r2SCAN meta-GGA predicts that CaB2C2 in P4/mbm has a magnetic moment of 0.00 μB/atom. r2SCAN meta-GGA predicts that Nb2Fe3Co9P7 in P-6, hexagonal has a magnetic moment of 0.49 μB/atom. r2SCAN meta-GGA gives Ir2Ga2Ge in P-4c2, tetragonal a magnetic moment of 0.00 μB/atom. r2SCAN meta-GGA gives KSn2Ge3 in R-3m a magnetic moment of 0.00 μB/atom. r2SCAN meta-GGA gives Y2Ir6Be in Fm-3m, cubic a magnetic moment of 0.00 μB/atom. r2SCAN+rVV10 predicts that W8Se11S14 in P-3 has a magnetic moment of 0.00 μB/atom. r2SCAN+rVV10 gives Na2Ca9Sn3O4 in Cmmm a magnetic moment of 0.00 μB/atom. r2SCAN meta-GGA gives Na4AgAsSe in Imma, orthorhombic a magnetic moment of 0.00 μB/atom. r2SCAN+rVV10 predicts that Ba3PoS2 in P63/mmc, hexagonal has a magnetic moment of 0.00 μB/atom. r2SCAN meta-GGA predicts that TiVGaC in Pnma, orthorhombic has a magnetic moment of 0.00 μB/atom. r2SCAN+rVV10 gives NiBi4 in P4/nbm, tetragonal a magnetic moment of 0.00 μB/atom. DFT (PBEsol) predicts that L12 MgPt3 has a magnetic moment of 0.00 μB/atom.